Computed values

We ran GGA-PBEsol on Ga1 In3 N4 in P-43m and found that its a is 4.864 Å.
When the (10-10) surface of Zr2InC MAX phase in P63/mmc (11.5 Å film) is calculated with SevenNet-l3i5 (machine-learned potential), the surface energy is 1.47 J/m².
We ran GGA-PBE on the (010) face of Si1 Ti1 in Cmmm (thickness t = 10.5 Å) and found that its electronic DOS in a window of about ±0.2 eV centered on the Fermi energy is 0.750 states/eV per atom.
When the (110) surface of W2Mo in Cmme (6.4 Å film) is calculated with LDA, the workfunction is 4.60 eV.
We ran GGA-PBE on a Mn substitutional on Ni (site 1 of 2) in Co1 Ni3 Si8 in Cmmm (1 out of 6) (remark: doubtful: it includes the strain energy of another functional's geometry) and found that its substitution energy is 0.42 eV.
In the lab, InN (P63mc) shows an electron affinity of 5.7 eV. We ran HSE on the (110) face of zinc-blende InN (thickness t = 10.6 Å) and found that its E_vac − E_CBM is 4.75 eV.
We ran rev-vdW-DF2 on the (11-20) face of Mo1 N2 Zr1 in P-6m2 (thickness t = 6.0 Å) and found that its workfunction is 3.81 eV.
When a two-dimensional crystal of Al5 Ga2 In1 Se8 is calculated with AM05, the electron effective mass is 0.53 mₑ.
We ran optB86b-vdW on Ge3 N8 Si2 Sn1 in Pm (remark: doubtful) and found that its hole effective mass (harmonic mean over directions) is 1.772 mₑ.
When the (100) surface of MnP-type PdSi in Pnma (8.4 Å film) is calculated with PW91, the electronic DOS in a window of about ±0.2 eV centered on the Fermi energy is 0.373 states/eV per atom.
We ran MACE-MPA-0 (machine-learned potential) on Al1 Ga3 In4 N8 in P-4 and found that its polycrystalline shear modulus in the Voigt-Reuss-Hill approximation is 63.25 GPa, its aggregate Young's modulus Y (VRH) is 163.7 GPa, its elastic stiffness coefficient c11 is 185.2 GPa, its elastic stiffness coefficient c12 is 105.3 GPa, its elastic stiffness coefficient c13 is 110.0 GPa and its elastic stiffness coefficient c33 is 173.4 GPa.
We ran GGA-PBEsol on the (110) face of Co1 Fe1 in Pm-3m (thickness t = 11.9 Å) and found that its total magnetic moment per atom is 2.21 μB/atom.
When the (100) surface of LiCuBr2 in Pmn21 (4.0 Å film) is calculated with GGA-PBEsol, the VBM depth below vacuum is 5.37 eV.
When a neutral N monovacancy (next to 5 Ti and 1 Zr) in N3 Ti2 Zr1 in I4/mmm (30-atom supercell, referenced to the pure elements) is calculated with BLYP (remark: doubtful: it includes the strain energy of another functional's geometry), the ΔE_f is 3.23 eV.
When the (100) surface of RuNiSi2 in Pmn21 (6.0 Å film) is calculated with r²SCAN, the surface energy is 2.15 J/m².
We ran revPBE on a Si substitutional on As in Al1 As2 Ga1 In4 P4 in P2 (1 out of 4) and found that its calculated widest band gap in the vicinity of the Fermi level is 0.760 eV and its calculated energy separation between the highest filled and lowest empty states is 0.000 eV.